Calculations on Mn₃S₄ [P1̄] with HSE06 hybrid DFT yield a calculated minimum vertical gap between the valence and conduction bands of 1.21 eV.
With r2SCAN meta-GGA, we obtain for LiTlCrO₄ [P6₃] a calculated minimum vertical gap between the valence and conduction bands of 2.94 eV and a calculated band gap including spin-orbit coupling of 2.84 eV.
With HSE06 hybrid DFT, we obtain for Ba2YCoO5 [P21/c] a calculated minimum vertical gap between the valence and conduction bands of 3.34 eV.
Calculations on Ni₅Cr(PO₄)₆ [R3] with HSE06 hybrid DFT yield a calculated minimum vertical gap between the valence and conduction bands of 0.63 eV.
With HSE06 hybrid DFT, we obtain for NaZn₄P₃ [R3̄m] a calculated minimum vertical gap between the valence and conduction bands of 1.60 eV and a calculated band gap including spin-orbit coupling of 1.16 eV.
With HSE06 hybrid DFT, we obtain for BiCoF₅ [C2/c] a calculated minimum vertical gap between the valence and conduction bands of 4.78 eV and a calculated band gap including spin-orbit coupling of 4.10 eV.
With r2SCAN+U, we obtain for NaCd2MoF8 [Cmmm] a calculated minimum vertical gap between the valence and conduction bands of 2.85 eV.
With HSE06 hybrid DFT, we obtain for Ba₂CaAl₂Sb₄ [C2/m] a calculated minimum vertical gap between the valence and conduction bands of 0.38 eV, a calculated band gap including spin-orbit coupling of 0.32 eV and a calculated direct gap Eg,dir with spin-orbit coupling included of 0.33 eV.
Calculations on NaScV₂O₇ [C2] with HSE06 hybrid DFT yield a calculated minimum vertical gap between the valence and conduction bands of 4.75 eV and a calculated band gap including spin-orbit coupling of 4.70 eV.
With r2SCAN+U, we obtain for LaMo₂F₁₁ [Ibam] a calculated minimum vertical gap between the valence and conduction bands of 2.66 eV.
Calculations on Gd₃UO₄Br₄ [Amm2] with HSE06 hybrid DFT yield a calculated minimum vertical gap between the valence and conduction bands of 2.27 eV.
Calculations on MnSnGe₂Br₈ [P1̄] with HSE06 hybrid DFT yield a calculated minimum vertical gap between the valence and conduction bands of 2.96 eV and a calculated band gap including spin-orbit coupling of 2.69 eV.
Calculations on Na₂PtS₃ [C2/m] with HSE06 hybrid DFT yield a calculated minimum vertical gap between the valence and conduction bands of 2.31 eV, a calculated band gap including spin-orbit coupling of 2.07 eV and a calculated direct gap Eg,dir with spin-orbit coupling included of 2.33 eV.
With r2SCAN meta-GGA, we obtain for CaPtF₆ [P3̄1c] a calculated minimum vertical gap between the valence and conduction bands of 3.16 eV and a calculated band gap including spin-orbit coupling of 2.99 eV.
With HSE06 hybrid DFT, we obtain for C₃H₅N₉O₄ [P2₁/m] a calculated minimum vertical gap between the valence and conduction bands of 2.60 eV and a calculated band gap including spin-orbit coupling of 2.58 eV.
With HSE06 hybrid DFT, we obtain for Ag6SnTe4 [Fmm2] a calculated minimum vertical gap between the valence and conduction bands of 0.51 eV, a calculated band gap including spin-orbit coupling of 0.23 eV and a calculated direct gap Eg,dir with spin-orbit coupling included of 0.39 eV.